Calculated properties

| compound | symmetry | system | functional | density of states within about 0.4 eV of the Fermi level [states/eV per atom] |
|---|---|---|---|---|
| In5CaO8 | F-43m | Sn substitutional on In (Sn_In) (4-fold site), 1/20 substitution | LDA | 0.078 |